- Ag2HgO2 (space group P43212, tetragonal): DFT-r2SCAN heat of formation -0.27 eV atom⁻¹
- K3PdHg2 (space group Immm, orthorhombic): DFT-r2SCAN heat of formation -0.10 eV atom⁻¹